DFT results

P21/c phase of Hf0.5Zr0.5O2, polar-phase (001) in-plane lattice, ε_∥ = 0%, this phase in its lowest-energy epitaxial orientation, single quasirandom Hf16Zr16O64 supercell
functional: r2SCAN+rVV10
average dynamical charge of Hf, Born (transverse): 5.18 e
average dynamical charge of Zr, Born (transverse): 5.26 e
average dynamical charge of O, Born (transverse): -2.61 e